| Formula | Space group | Functional | Computed electronic band gap [eV] |
|---|---|---|---|
| SrCaSn | P-62m | CAM-B3LYP | 3.24 |